Calculated properties

formula  space group  system  method  remark  result
the aqueous cleavage of the In-As bond of In(OH)2(H2O)-AsH2 (a cluster model of InAs) by OH⁻  -  1 further explicit water, etchant at 1 mol/L, hydrolysis  DLPNO-CCSD(T)/CBS//B3LYP-D4 plus ωB97M-V/SMD solvation  this method missed its lab check; the change with temperature is unreliable; the metal has fewer neighbors than in many solids, so may react far more easily than its film; the metal may hold too few waters; with so few waters the barrier may be far off; ωB97M-V's barriers on metals are below measured ones  log10(k$_{Eyring}$/s⁻¹) per bond at 80 °C with 1 mol/L etchant -2.9
hexagonal La$_2$O$_3$  -  pair made of Al replacing La and N replacing O, charge 0, spin 1/2, on the O site with 6 La at a mean 2.73 Å, about Cs symmetry, nucleus: Al with 4 O at 1.79 to 1.81 Å, part of the defect, 3.57 Å from the atom with the most spin  PBEsol on HSE06 geometries  this charge is never the stable one  ²⁷Al C$_Q$ 8.31 MHz; net spin within the atom's Voronoi cell -0.001 electrons
Al$_2$O$_3$ film on the Ge(001) substrate  -  Al atom (bonded to 5 O at 1.76 to 2.08 Å; 3.6 Å from the defect's centre; 4.5 Å into the amorphous Al2O3 from the interface) at an O vacancy (charge +2; 3.5 Å into the amorphous Al2O3 from the interface) in a stack  HSE06 ΔSCF  atoms' shifts narrowly missed their lab check; one small model of the interface; includes a wider rearrangement of the stack; the frozen core made Al's shifts 12% off in test molecules  Al 2p binding energy shift with respect to the same atom without the defect 1.79 eV
interstitially incorporated Ir in amorphous Ga$_2$O$_3$  -  charge 0, mean over cells' lowest sites  r2SCAN meta-GGA  this method missed its lab check; a learned potential made the glass; charge or spin leaves the guest in some cells  d$_{NN}$ of Ir 1.94 Å
amorphous In-Ga-Zn oxide (In:Ga:Zn = 1:2:1)  -  O atom (bonded to 1 In, 2 Ga and 1 Zn; 3.63 Å from the defect) at interstitial H (charge +1; as a hydroxyl; nearest metals Ga at 2.5 Å, Ga at 2.5 Å, Zn at 2.9 Å, In at 3.0 Å and In at 4.0 Å)  HSE06 on r2SCAN geometries  such values missed their lab check; a learned potential made the glass; includes a lasting rearrangement of the glass  ¹⁷O quadrupolar coupling constant C_Q -3.19 MHz
m-ZrO$_2$(-111) (bare, then O exchanged for 2 Cl, 3.0/nm²)  -  recoil ejection of ZrCl from the surface, kick along the outward normal to the group ZrCl as a whole with ligands that it shared with its neighbours, which has 4 Zr-O, 1 Zr-Cl and 1 Cl-Zr bonds to the surface and whose Zr lies 2.35 Å below the highest atom, 1.33 nm² cell at 0 K  r2SCAN molecular dynamics  not checked against measurements  outward E$_{kin}$ of ZrClO$_2$ after escape (estimate for 21.91 eV recoil) 0.23 eV; outward E$_{kin}$ of ZrClO$_2$ after escape (estimate for 23.31 eV recoil) 1.94 eV; outward E$_{kin}$ of ZrClO$_2$ after escape (estimate for 26.58 eV recoil) 4.88 eV
a-GaZnO (Ga:Zn = 5:1)  -  11 O atoms (those within 4 Å of the defect) at an O vacancy (charge +2; the missing O was bonded to 3 Ga; nearest metals Ga at 2.0 Å, Ga at 2.1 Å, Ga at 2.7 Å, Ga at 2.7 Å and Zn at 3.2 Å)  r2SCAN meta-GGA  not checked against measurements; a learned potential made the glass; without the cell's charged background, about 0.2 eV higher per unit of positive charge  mean initial-state ΔE$_B$(O 1s) relative to the same atoms with no defect 0.28 eV
Ga segregant at the Ti-terminated Mo(110)/TiN(111) coincidence interface  -  one solute atom per 0.98 nm², matched at 14:13 surface cells, rotated by 0.8°, TiN strained by 0.2% and -2.7%  r2SCAN meta-GGA  not checked against measurements; an idealized interface, with no sites tried inside the TiN  solute binding energy at the most stable site relative to a substitutional site in bulk Mo, negative if bound -0.42 eV
interstitial Ni atom in organosilicate glass (SiCOH) with one methyl per three Si atoms  -  charge +1, Fermi level at mid-gap, mean over cells' lowest sites  r2SCAN meta-GGA  not checked against measurements; the glass is a bond-switching model  dissolution energy relative to bulk Ni 2.68 eV; solution energy relative to a free Ni atom -1.91 eV
α-quartz SiO2(0001) with 9.7 geminal silanols per nm²  -  etch step (*O)2SiF(OH) + HF(g) + NH3(g) → (*O)SiF2(OH) + *OH + NH3(g) (HF breaking the Si-O back bond, with NH3 as the proton's relay), 1.44 nm² cell  rev-vdW-DF2//r2SCAN+rVV10  not checked against measurements  energy of reaction between the separated reactants and the separated products -0.25 eV; reaction energy from the separated reactants to the adsorbed products, before desorption -0.27 eV; E$_{des}$ of the gaseous product 0.02 eV
Ir(111) with fcc-site O at one-quarter-monolayer coverage in a (2×2) arrangement  -  band of the bend of CH bonded to two C and Ru (mixed with the C-C stretch of CH bonded to two C and Ru; the 4th highest in wavenumber of 6 such; 2 modes per cell) at the reacting site after the step RuCp2 → Ru(C5H5)* + C5H5*, 1.0 nm² cell  rev-vdW-DF2  not checked against measurements; the product may have lower forms  infrared intensity I$_⊥$ (per cell, field perpendicular to the surface plane) 1.1 km/mol
bare (10-10)-oriented β-Si$_3$N$_4$ surface  -  surface Si atom (bonded to 3 N, and to N of the adsorbate; 0.4 Å above the adsorbate-free surface's top heavy atom) beside intact adsorbed SiMe3(NMe2), coverage 0.76 per nm²  PBEsol ΔSCF on r2SCAN+rVV10 geometries  its lab check passed, but had no case like this; a bond of the surface opens  binding energy E$_b$ of the silicon 2p3/2 level with respect to the vacuum level of the surface without adsorbates (calibrated to one measured line) 107.75 eV; ΔE$_B$(Si 2p3/2) relative to the substrate line 0.48 eV
wurtzite AlN  P63mc  Sc on Al's site next to Ti on Al's site, charge 0, spin 1/2, about Cs symmetry, nucleus: Sc with 4 N at 2.03 to 2.09 Å, part of the defect, 3.12 Å from the atom with the most spin  r2SCAN on HSE06 geometries  transition-metal guests' couplings missed their lab check  Fermi contact hyperfine coupling of ⁴⁵Sc -5.06 MHz; axial ⁴⁵Sc HFC parameter b (A$_∥$ = A$_{iso}$ + 2b) 3.23 MHz
GaN (10-10) surface, otherwise clean  -  reaction H* + H* → H2(g) (recombinative desorption) at two bonded surface atoms (In-H and N-H), 1.32 nm² cell  RPBE//r2SCAN+rVV10  not checked against measurements  energy of reaction to the separated products 1.89 eV
a-InGaO (In:Ga = 3:1)  -  H atom (neighbours Ga at 1.60 Å (which has 4 O); nearest O at 2.34 and 2.55 Å) at interstitial H (charge -1; as H on metal; nearest metals Ga at 1.6 Å, Ga at 2.9 Å, In at 2.9 Å, In at 3.0 Å and Ga at 3.2 Å)  r2SCAN meta-GGA  such values missed their lab check, which had only other elements; a learned potential made the glass; usually not the lowest form at this charge  quadrupolar coupling C_Q(²H) 0.059 MHz; electric-field-gradient (EFG) asymmetry η 0.07
AlNi  Pm-3m  random distribution of Ru on the Ni sublattice, 2.8 per 100 lattice sites, or 6% of the Ni sites  DFT (PBEsol)  -  typical Ru–Ru nearest-neighbor distance 4.51 Å; typical d$_{NN}$(Ru→Ni) 2.85 Å; typical d$_{NN}$(Ru→Al) 2.51 Å; typical Ni–Ni nearest-neighbor distance 2.84 Å; typical d$_{NN}$(Ni→Al) 2.47 Å; typical Al–Al nearest-neighbor distance 2.84 Å
ZB AlN containing 16.7% beryllium and 16.7% silicon (cation basis)  -  stress-free, one quasi-random Al32Be8Si8N48 cell  r2SCAN+rVV10  -  crystal volume per cation-sublattice site 19.48 Å3
gaseous NbF5(SMe2)  -  name: (dimethyl sulfide)pentafluoroniobium  ωB97M-V without VV10//ωB97X-D3(BJ)  not checked against measurements  α$_{iso}$ (static, electronic) 13.2 Å3
Cr at the [1-100](11-23) STGB in hcp Ru (tilt axis [1-100], boundary plane (11-23))  -  substituting for Ru 0.6 Å from the boundary plane, one solute atom per 0.83 nm²  r2SCAN meta-GGA  this method missed its lab check  E$_{seg}$ vs. substitutional solute in bulk Ru (E$_{seg}$ < 0: segregation favored) -0.29 eV
amorphous In-Ga oxide (In:Ga = 1:5)  -  Ga atom (bonded to 5 O at 1.87 to 2.08 Å), defect-free, quenched sample 5  r2SCAN with semicore states  such values missed their lab check; a learned potential made the glass; the sign means little, as η is near 1  ⁷¹Ga C_Q 5.9 MHz
adsorbate-free As-terminated Si(001) surface with 2×1 periodicity  -  neutral In atom on Si's site, 2.36 nm² cell  HSE06-D3(BJ)//r2SCAN+rVV10  r2SCAN+rVV10 missed its lab check; includes a rearrangement of the surface  third-layer segregation energy under a dimer row, referenced to the ninth layer, negative if favourable 0.28 eV
AlOs  Pm-3m  isolated [111] nanowire with a diameter of 0.96 nm, made, 28 atoms per repeat, as Al14Os14, 300 K, current along the wire  PBEsol on rescaled r2SCAN geometries  not checked against measurements; functionals differ widely on its moments  ballistic Landauer conductance at μ − E$_F$ = -0.2 eV 6.51 G₀; ballistic Landauer conductance at μ − E$_F$ = -0.1 eV 6.83 G₀; ballistic Landauer conductance at μ − E$_F$ = +0.1 eV 6.02 G₀; ballistic Landauer conductance at μ − E$_F$ = +0.2 eV 4.85 G₀
CuAl2  I4/mcm  Ca on Cu's site, rich limits set by the pure elements or spontaneous vacancies, ignoring other compounds  optB86b-vdW on r2SCAN geometries  not checked against measurements  defect formation energy of dissolved Ca, Cu-rich chemical potentials, bulk Ca reference 2.62 eV; defect formation energy of dissolved Ca, Al-rich chemical potentials, bulk Ca reference 2.14 eV
Ge(100)-(2×1), with one H on each dimer atom, after replacing 4.7 H per nm² by Cl  -  reaction H(surface) + HCl(g) → Cl(surface) + H2(g), 1.28 nm² cell  rev-vdW-DF2//r2SCAN+rVV10  r2SCAN+rVV10 missed its lab check on metals  integral reaction energy at this coverage, averaged from zero coverage -0.67 eV; mean reaction energy between 3.1 nm⁻² and this coverage -0.60 eV
bare NiSi(010), in the setting Pnma, whose b is the shortest axis  -  recoil ejection of Si from the surface, kick 25° from the outward normal at a random open azimuth to the Si atom, which has 4 Si-Ni and 1 Si-Si bonds to the surface and lies 0.01 Å below the highest atom, 1.13 nm² cell at 0 K  r2SCAN meta-GGA  not checked against measurements  frozen-geometry removal energy E$_{rem}$ of neutral Si 6.17 eV
zircon-type HfSiO$_4$  -  Co replacing Hf, charge +1, spin 3, about C1 symmetry, nucleus: Co with 5 O at 1.93 to 2.13 Å, part of the defect and with the most spin  r2SCAN on HSE06 geometries  transition-metal guests' couplings missed their lab check; a lower, rearranged state exists; the ground state is unsure; the orbital term is left out, and may be large; in a test radical the isotropic part was over 25% off the all-electron value  ⁵⁹Co Fermi contact coupling constant -101 MHz; axial hyperfine interaction constant b for Co-59 (A∥ = a + 2b) 20.4 MHz
[Sn(C$_2$H$_3$O$_2$)(OH)$_4$(H$_2$O)]- in aqueous media  -  octahedral, singlet, ligand bound by 1 carboxyl O; ligand, in any protonation state: acetate  ωB97M-V/SMD//B3LYP-D4 with no outer waters  -  IAO-derived charge on the tin atom 1.93 e; q$_{IAO}$(OAc) -0.60 e; ⟨q$_{IAO}$⟩ of the OH ligands -0.60 e; net charge of the inner-sphere water molecule in the intrinsic atomic orbital basis 0.07 e; most positive H atomic charge (IAO) 0.424 e
ligand-exchange pathway from SiHCl$_3$ + SnCl$_4$ to SiCl$_4$ + SnHCl$_3$ in the gas phase  -  -  ωB97M-V//ωB97X-D3(BJ)  -  quantum tunnelling correction factor at 100 °C from the Eckart model for the highest transition state 1; quantum tunnelling correction factor at 200 °C from the Eckart model for the highest transition state 1; quantum tunnelling correction factor at 300 °C from the Eckart model for the highest transition state 1; quantum tunnelling correction factor at 400 °C from the Eckart model for the highest transition state 1
bare monoclinic HfO2(-111)  -  surface O atom (bonded to 2 Hf, and to Sn of the adsorbate; 0.1 Å above the adsorbate-free surface's top heavy atom) beside the adsorbed product of the step Sn(NMe2)4 → Sn(NMe2)3* + NMe2*, coverage 0.76 per nm²  r2SCAN on r2SCAN+rVV10 geometries  the product may have lower forms  net Bader charge of the oxygen atom in the ground state -1.27 e; Bader charge on core-ionised O, counting the hole's positive charge -0.78 e
T-phase (P42/nmc) Hf$_{0.5}$Zr$_{0.5}$O$_2$ (101) film with 6 layers of metal ions and vacuum on both sides  -  indexed on a 3.6 × 3.6 × 5.2 Å cell, Hf and Zr in alternate planes, bare, doped with 1 Mg for Hf and 1 O vacancy per 45 Å² cell, dopants in the outermost cation layer  LDA on r2SCAN+rVV10 geometries  the same calculation in r2SCAN+rVV10 missed its lab check; the doped film is only metastable; includes the doped film's leaving its phase with the dopants in the middle  E$_{seg}$, energy with the dopant at the segregated site minus that with it at the film center -0.418 eV per Mg
In-Ga-Zn oxide (amorphous, 3:2:1 metal atomic ratio)  -  In atom (bonded to 6 O; 3.94 Å from the defect) at interstitial H (charge +1; as a hydroxyl; nearest metals Zn at 2.4 Å, In at 2.5 Å, Zn at 2.5 Å, Ga at 2.6 Å and Zn at 2.7 Å)  r2SCAN meta-GGA  such values missed their lab check, which had only other elements; a learned potential made the glass  QCC C_Q for In-115 250 MHz; electric-field-gradient (EFG) asymmetry η 0.49
Si–N bond-breaking reaction between H$_2$F$_3$⁻ and a cluster mimicking silicon nitride (Si(NH$_2$)(OH)$_2$-NHSiH$_3$) under aqueous conditions  -  3 further explicit waters, etchant at 1 mol/L, associative path  ωB97M-V/SMD//B3LYP-D4  this method missed its lab check; probably overstates the barrier, as another protonated group would leave first; ωB97M-V's Si-N barriers are far below those from measured etch rates  free energy of activation ΔG$_{act}$ (25 °C, max. rise from reactants or any prior minimum) 40.7 kJ/mol; log10(k$_{Eyring}$/s⁻¹) per bond at 25 °C with 1 mol/L etchant 5.7